Computed values

1. PtGeSe$_{3}$ [C2/m]: HSE06 with spin–orbit coupling number density of carriers of each sign without doping at 900 K 1.2e+16 cm⁻³
2. cobalt manganese sulfide (Co$_{3}$MnS$_{4}$) [P-43m]: r2SCAN+U and HSE06 highest LO frequency of the IR-active modes 360 cm^-1